{"formula": "FeRh2Cu", "sg": "#225", "xc": "r2SCAN", "theoretical density [g cm⁻³]": 10.41, "energy above the convex hull of competing phases [meV atom⁻¹]": 53, "atomisation energy per atom [eV atom⁻¹]": 4.94, "DOS at the Fermi level [per eV per atom]": 0.74}
{"formula": "Co4I3Br9", "sg": "R32", "xc": "r2SCAN", "theoretical density [g cm⁻³]": 4.14, "energy above the convex hull of competing phases [meV atom⁻¹]": 102, "atomisation energy per atom [eV atom⁻¹]": 2.55}
{"formula": "CrTiF5", "sg": "C2/c", "xc": "r2SCAN", "theoretical density [g cm⁻³]": 3.35, "energy above the convex hull of competing phases [meV atom⁻¹]": 36, "atomisation energy per atom [eV atom⁻¹]": 5.03}
{"formula": "RbGdTeS", "sg": "#59", "xc": "r2SCAN+rVV10", "theoretical density [g cm⁻³]": 4.99, "energy above the convex hull of competing phases [meV atom⁻¹]": 10, "atomisation energy per atom [eV atom⁻¹]": 4.55}
{"formula": "W2Mo2B3", "sg": "#44", "xc": "r2SCAN", "theoretical density [g cm⁻³]": 12.27, "energy above the convex hull of competing phases [meV atom⁻¹]": 96, "atomisation energy per atom [eV atom⁻¹]": 6.86, "DOS at the Fermi level [per eV per atom]": 0.33}
{"formula": "Na2AgFeCl6", "sg": "#14", "xc": "r2SCAN+U+rVV10", "theoretical density [g cm⁻³]": 3.24, "energy above the convex hull of competing phases [meV atom⁻¹]": 0}
{"formula": "FeTi2VO7", "sg": "#9", "xc": "r2SCAN+U", "theoretical density [g cm⁻³]": 4.65, "energy above the convex hull of competing phases [meV atom⁻¹]": 54}
{"formula": "Li12Sr4La", "sg": "#187", "xc": "r2SCAN", "theoretical density [g cm⁻³]": 1.82, "energy above the convex hull of competing phases [meV atom⁻¹]": 67, "atomisation energy per atom [eV atom⁻¹]": 1.71, "DOS at the Fermi level [per eV per atom]": 0.74}